Calculated properties

Within HISS, a normal As-As bond close to the interface between Al2O3 and the As-terminated In0.5Ga0.5As(001) surface (1.2 Å into the In0.5Ga0.5As from interface 2, the lower As-terminated (001) face of In0.5Ga0.5As against Al2O3, total charge 0, reaction: As-As + H2O → As-OH + H-As) (remark: one path at one site in one model; an end point may not be fully relaxed; more than one step, with one saddle converged; not checked against measurements) is found to have a ΔETS vs. neutral site + H2O(g) of 0.67 eV. Within r²SCAN+rVV10, a regular Si-Si bond near the interface of SiO2 on Si0.75Ge0.25(001) strained to Si (1.6 Å into the Si0.75Ge0.25 from interface 1, total charge 0, reaction: among the atoms of Si-Si + H2O, a step that breaks Si-Si and O-H and forms Si-O, Si-H and Si-O) (remark: one path at one site in one model; a more direct path may be much lower; not checked against measurements) is found to have a ΔETS vs. neutral site + H2O(g) of 1.80 eV.